| crystal | symmetry | functional | result |
|---|---|---|---|
| AgScSnTe3 | Cmcm, orthorhombic | r2SCAN+rVV10 | mean Ag Bader volume 20.6 Å3; mean Sc Bader volume 12.3 Å3; mean Sn Bader volume 25.1 Å3; mean Te Bader volume 35.5 Å3 |
| YIrPdSi2 | I-4m2, tetragonal | DFT-r2SCAN | mean Y Bader volume 14.7 Å3; mean Ir Bader volume 22.4 Å3; mean Pd Bader volume 17.9 Å3; mean Si Bader volume 14.0 Å3 |
| Sc2Ni4GaSi3 | P-4m2, tetragonal | DFT-r2SCAN | mean Sc Bader volume 11.0 Å3; mean Ni Bader volume 14.8 Å3; mean Ga Bader volume 13.6 Å3; mean Si Bader volume 14.8 Å3 |
| Tl3CaCu2F9 | C2, monoclinic | r2SCAN+U | mean Tl Bader volume 26.0 Å3; mean Ca Bader volume 11.2 Å3; mean Cu Bader volume 8.9 Å3; mean F Bader volume 13.5 Å3 |
| V12CoSi3 | Pmmm, orthorhombic | DFT-r2SCAN | mean V Bader volume 11.2 Å3; mean Co Bader volume 16.0 Å3; mean Si Bader volume 17.5 Å3 |
| ZnNiO(AsO4) | Pnma | r2SCAN+U | mean Zn Bader volume 11.2 Å3; mean Ni Bader volume 7.6 Å3; mean As Bader volume 7.5 Å3; mean O Bader volume 13.5 Å3 |
| CaZnGa | Pnma, orthorhombic | DFT-r2SCAN | mean Ca Bader volume 14.3 Å3; mean Zn Bader volume 21.9 Å3; mean Ga Bader volume 25.8 Å3 |
| Ag2CuRhCl6 | P1, triclinic | r2SCAN+rVV10 | mean Ag Bader volume 19.8 Å3; mean Cu Bader volume 13.1 Å3; mean Rh Bader volume 13.4 Å3; mean Cl Bader volume 23.8 Å3 |
| La8PtAs3Te4 | R-3m | r2SCAN+rVV10 | mean La Bader volume 23.7 Å3; mean Pt Bader volume 37.0 Å3; mean As Bader volume 35.8 Å3; mean Te Bader volume 42.6 Å3 |
| WGaAl4 | P6322, hexagonal | DFT-r2SCAN | mean W Bader volume 29.0 Å3; mean Ga Bader volume 17.3 Å3; mean Al Bader volume 11.1 Å3 |
| CuSiF6·4H2O | P21/c | r2SCAN+U+rVV10 | mean Cu Bader volume 9.1 Å3; mean H Bader volume 1.8 Å3; mean Si Bader volume 2.3 Å3; mean O Bader volume 15.6 Å3; mean F Bader volume 13.9 Å3 |
| C9H11MnN9O2 | C2/c, monoclinic | r2SCAN+rVV10 | mean Mn Bader volume 10.3 Å3; mean C Bader volume 9.1 Å3; mean O Bader volume 17.3 Å3; mean N Bader volume 12.7 Å3; mean H Bader volume 5.6 Å3 |